Computed values

cubic CaLaAuCu [No. 216], neutral Au on the La site, vs. pure elements, 32 atoms/cell
functional: PBEsol
remark: doubtful
energy of formation: 1.4 eV

Zn2TiO4 [Imma], neutral Zn vacancy (4-fold site), 28-atom cell, from the pure elements
functional: vdW-DF-C09
remark: doubtful: it includes the strain energy of another functional's geometry
energy of formation: 5.9 eV

tetragonal Si5CGe4 [No. 82], neutral C monovacancy, vs. pure elements, 40 atoms/cell
functional: HSE06
remark: doubtful: it includes the strain energy of another functional's geometry
energy of formation: 2.8 eV

LaTiO3 [R-3c], neutral He interstitial, 30-atom cell, from the pure elements
functional: r²SCAN
remark: doubtful
energy of formation: 2.0 eV

orthorhombic MnPt3O6 [No. 65], neutral O monovacancy (3-fold site), vs. pure elements, 30 atoms/cell
functional: LDA
remark: not the ground state; doubtful: it includes the strain energy of another functional's geometry
energy of formation: 3.1 eV

monoclinic ordered Cd0.8Zn0.2S0.8Te0.2 [No. 8], neutral Cd monovacancy (site 2 of 4), vs. pure elements, 30 atoms/cell
functional: PBEsol
energy of formation: 1.4 eV

ZrTi4NbN6 [P2/m], neutral Ti vacancy (site 2 of 2), 24-atom cell, from the pure elements
functional: PET-OMat-S (machine-learned potential)
energy of formation: 2.7 eV

Y4AuAsSe2 [P2/m], neutral As-on-Se antisite (site 1 of 2), 32-atom cell, from the pure elements
functional: r²SCAN
energy of formation: 0.7 eV